Simulation summary

RPBE run on Co impurity in the Σ5 (001) twist GB of fcc Rh, area per solute atom of 0.72 nm² (remark: the same calculation in r2SCAN missed its lab check) finished: segregation energy from a substitutional site in bulk Rh (negative if bound) (most stable site) = -0.11 eV